DFT results

Formula; System; Theory; Remark; Defect transition level above the valence band of Si0.25Ge0.75 for charge -2 → -3, without lattice relaxation after the transition [eV]; Structural relaxation energy after vertical charging, q = -2 to q = -3 [eV]; Defect transition level above the valence band of Si0.25Ge0.75 for charge -3 → -2, without lattice relaxation after the transition [eV]; Structural relaxation energy after vertical charging, q = -3 to q = -2 [eV]; ΔQ (-2/-3) [amu^½ Å]
Ge-site vacancy close to the SiO2/Si0.25Ge0.75(001) interface with relaxed Si0.25Ge0.75; 4.7 Å into Si0.25Ge0.75 from interface 2, local environment 3 Ge + 1 Si; HSE06; "one site in one model; one charge is only metastable; includes a wider rearrangement of the stack; not converged with the cell's size; a broken-symmetry spin state; this method missed its lab check"; 1.04; 0.16; 0.75; 0.13; 2.8